{"compound": "M'-type GdO₄Ta", "system": "Ti-on-Ta substitution, 1 in every 4 substituted", "method": "vdW-DF2", "remark": "doubtful: it includes the strain energy of another functional's geometry", "substitution energy [eV]": 2.18}
{"compound": "Al₅Rh₂", "space_group": "P6₃/mmc, hexagonal", "system": "Ge-on-Al substitution (next to 6 Al and 6 Rh), 1 in every 20 substituted", "method": "HSE06", "substitution energy [eV]": 1.69}
{"compound": "MoP", "space_group": "P3m1, trigonal", "system": "Cu-on-Mo substitution, 1 in every 18 substituted", "method": "AM05", "remark": "doubtful: it includes the strain energy of another functional's geometry", "substitution energy [eV]": 2.59}
{"compound": "As₄GeSnZn₂", "space_group": "I-4, tetragonal", "system": "Pb-on-Sn substitution, 1 in every 5 substituted", "method": "SevenNet-0 (machine-learned potential)", "substitution energy [eV]": 0.77}